Calculated properties

bare (0001)-oriented cobalt surface, surface Co atom (bonded to H and 9 Co; level with the adsorbate-free surface's top heavy atom; one of 2 alike) beside reacted SiH4 (split into SiH3 (on Co) and H (on Co)), coverage = 1.19/nm2 | r²SCAN ΔSCF on r²SCAN+rVV10 geometries (remark: its lab check passed, but had no case like this; its calibration, in a metal, may not carry over; other products may be lower; about the mean of a spin-split line) | Co 2p3/2 core-electron binding energy (CEBE) from EF on a scale anchored to one measured line: 778.38 eV
bare CoSi2(111), ending in a Si-Co-Si trilayer, surface Co atom (bonded to 7 Si, and to Si of the adsorbate; 0.6 Å below the adsorbate-free surface's top heavy atom) beside intact adsorbed Si(OEt)4, coverage 0.91 per nm² | r²SCAN ΔSCF on r²SCAN+rVV10 geometries (remark: its lab check passed, but had no case like this; its calibration, in a metal, may not carry over) | Co 2p3/2 core-electron binding energy (CEBE) from EF on a scale anchored to one measured line: 778.87 eV
bare RuAl(110) surface, Co atom (bonded to 7 C, and to 2 Al of the surface) of intact adsorbed CoCp(CO)2, coverage = 1.00/nm2 | RPBE ΔSCF on r²SCAN+rVV10 geometries (remark: its lab check passed, but had no case like this; its calibration, in a metal, may not carry over; less sure for a transition metal in a compound) | Co 2p3/2 core-electron binding energy (CEBE) from EF on a scale anchored to one measured line: 779.04 eV